First-principles data

| formula | space group | case | theory | remark | result | observed |
|---|---|---|---|---|---|---|
| AgAlGeO4 | I-4 | (112) surface, ending in half a plane of O over AgAlGe, from the bulk band edges | HSE06 | - | ionization energy 7.30 eV | - |
| tetragonal TiHf4N5 | I4/m, tetragonal | (100)-oriented surface, terminated by HfN over HfN and TiN | r2SCAN | - | moment within spheres of topmost atoms (Ti) 0.31 μB | - |
| orthorhombic InSbS3 | Pnma, orthorhombic | (101)-oriented surface, terminated by Sb over S and S, from the bulk band edges | r²SCAN+rVV10 | - | electron affinity 3.39 eV | - |
| monoclinic AgAcCaTe3 | P2_1/m, monoclinic | Mg_Ac center, in the growth that favours it most | r²SCAN+rVV10 with HSE06 band edges | - | formation energy with Fermi level at valence band top (charge 0) 1.68 eV; formation energy with Fermi level at valence band top (charge -1) 1.72 eV | - |
| tetragonal In2CoFeLa6 | I4mm, tetragonal | (110)-oriented surface, terminated by La2In2 over La4FeCo | r2SCAN | - | work function 2.86 eV | - |
| rhombohedral PdCdF6 | R-3, rhombohedral | Li_Cd center, in the growth that favours it most | r²SCAN with HSE06 band edges | further charges may be stable | formation energy with Fermi level in mid gap 0.84 eV | - |
| monoclinic Ni2Ge3O8 | C2/m, monoclinic | (100)-oriented surface, terminated by Ni over 2 O, from the bulk band edges | HSE06 | - | ionization energy 6.51 eV | - |
| trigonal Nb2ZnBa3O9 | P-3m1, trigonal | Ba_Zn center | HSE06 | - | transition level above valence band (+2/0) 1.50 eV; transition level below conduction band (+2/0) 2.85 eV | - |
| tetragonal Ru2EuGe2 | I4/mmm, tetragonal | (101)-oriented surface, terminated by Eu over Ru | r2SCAN | - | work function 2.69 eV | - |
| rock-salt LaN | Fm-3m | (210) surface, ending in LaN over LaN | r2SCAN | - | surface energy 0.85 J/m2 | - |
| tetragonal YB4 | P4/mbm, tetragonal | (100)-oriented surface, terminated by YB over B | r2SCAN | - | work function 3.70 eV | YB4 (phase not stated): work function = 3.45 eV (1890 K, effective work function, approximate, thermionic emission) |
| low-temperature 4H-MnSrO3 | - | (110)-oriented surface, terminated by Sr over O | r²SCAN+U | - | outer atoms move out from slab middle (Sr) -0.26 Å | - |
| monoclinic ZnMg3O4 | Cm, monoclinic | N_O center, site 2a at 0.3 0 0.3 | HSE06 | - | transition level above valence band (+2/+1) 0.64 eV; transition level below conduction band (+2/+1) 3.68 eV; transition level above valence band (+1/0) 0.73 eV; transition level below conduction band (+1/0) 3.60 eV; transition level above valence band (0/-1) 2.44 eV; transition level below conduction band (0/-1) 1.88 eV | - |
| monoclinic MgSiAsP | Cc, monoclinic | Fe_Mg center | HSE06 | - | transition level above valence band (+1/0) 0.05 eV; transition level below conduction band (+1/0) 1.81 eV | - |
| rhombohedral AlGaF6 | R-3, rhombohedral | (10-14)-oriented surface, terminated by 2 F over GaAlF2 | r2SCAN | - | filled surface states above valence top 2.02 eV; tensile surface stress averaged over directions -0.1 N/m | - |
| tetragonal GeS2 | I-42d, tetragonal | S_Ge center | r²SCAN with HSE06 band edges | - | emission width at 300 K (hole capture at charge -1) 0.51 eV | - |